Simulation summary

crystal  symmetry  system  theory  remark  result
4H-SiC  P6_3mc  Pt substituting for Si, 4H polytype, charge 0, spin 1, on the hexagonal site of Si, about Cs symmetry, nucleus: C with 4 Si at 1.88 to 1.89 Å, 4.76 Å from the atom with the most spin  DFT-HSE06  the ground state is unsure  ¹³C isotropic hyperfine parameter a_iso 8.00 MHz; axial component b of the carbon-13 hyperfine tensor (A∥ = a + 2b) 1.27 MHz; Voronoi spin population of the atom 0.024 electrons; s-orbital spin population in the atom's PAW sphere 0.003 electrons; spin-up minus spin-down p occupation in the atom's PAW sphere 0.013 electrons
C  Fd-3m  W on C's site, charge -1, spin 1/2, about D2d symmetry, nucleus: C with 4 C at 1.53 to 1.55 Å, 4.38 Å from the atom with the most spin, mean of 4 alike  DFT-HSE06  -  ¹³C isotropic hyperfine parameter a_iso 3.40 MHz; axial component b of the carbon-13 hyperfine tensor (A∥ = a + 2b) 0.25 MHz; Voronoi spin population of the atom 0.001 electrons